DFT results

Within r²SCAN, the Nb-Pd-Sn compound Nb6PdSn (Cmmm, no. 65) is found to have a mean Bader basin volume (Nb) of 16.9 Å³, a mean Bader basin volume (Pd) of 20.0 Å³ and a mean Bader basin volume (Sn) of 21.9 Å³.
the lithium bismuth scandium sulfide Li4BiSc3S8 (R-3m, no. 166) was studied in r²SCAN, where its mean Bader basin volume (Li) equals 3.8 Å³, its mean Bader basin volume (Bi) equals 19.6 Å³, its mean Bader basin volume (Sc) equals 10.2 Å³ and its mean Bader basin volume (S) equals 29.6 Å³.
ordered CsTe0.5S0.5 (Pnma, no. 62) was studied in r2SCAN+rVV10, where its mean Bader basin volume (Cs) equals 38.7 Å³, its mean Bader basin volume (Te) equals 49.0 Å³ and its mean Bader basin volume (S) equals 32.7 Å³.
Within r²SCAN, the platinum indium boride Pt6In2B (Fm-3m, no. 225) is found to have a mean Bader basin volume (Pt) of 17.8 Å³, a mean Bader basin volume (In) of 13.8 Å³ and a mean Bader basin volume (B) of 5.0 Å³.
MnGeSe3 (R-3, no. 148) was studied in r2SCAN+rVV10, where its mean Bader basin volume (Mn) equals 11.8 Å³, its mean Bader basin volume (Ge) equals 16.1 Å³ and its mean Bader basin volume (Se) equals 28.6 Å³.
Within r2SCAN+rVV10, the sodium gadolinium chloride NaGdCl4 (P-1, no. 2) is found to have a mean Bader basin volume (Na) of 9.5 Å³, a mean Bader basin volume (Gd) of 16.1 Å³ and a mean Bader basin volume (Cl) of 30.8 Å³.
Within r²SCAN, Zr6NiAu2 (P-62m) is found to have a mean Bader basin volume (Zr) of 17.7 Å³, a mean Bader basin volume (Ni) of 20.3 Å³ and a mean Bader basin volume (Au) of 28.0 Å³.
Within r²SCAN, the Ti-In-Al compound Ti5In2Al (I4/mmm, no. 139) is found to have a mean Bader basin volume (Ti) of 14.8 Å³, a mean Bader basin volume (In) of 24.1 Å³ and a mean Bader basin volume (Al) of 22.0 Å³.
Within r²SCAN, the niobium nickel antimonide NbNiSb (Pnma, no. 62) is found to have a mean Bader basin volume (Nb) of 15.7 Å³, a mean Bader basin volume (Ni) of 13.4 Å³ and a mean Bader basin volume (Sb) of 20.5 Å³.
Within r2SCAN+rVV10, the cobalt thorium iodide CoThI (P-3m1, no. 164) is found to have a mean Bader basin volume (Co) of 16.6 Å³, a mean Bader basin volume (Th) of 23.9 Å³ and a mean Bader basin volume (I) of 41.9 Å³.
the Ca-Au-Zn compound CaAuZn4 (Cmcm, no. 63) was studied in r²SCAN, where its mean Bader basin volume (Ca) equals 13.7 Å³, its mean Bader basin volume (Au) equals 24.9 Å³ and its mean Bader basin volume (Zn) equals 17.9 Å³.
ordered Mg1.5Zn0.5Ni (Fd-3m, no. 227) was studied in r²SCAN, where its mean Bader basin volume (Mg) equals 7.6 Å³, its mean Bader basin volume (Ni) equals 27.0 Å³ and its mean Bader basin volume (Zn) equals 16.1 Å³.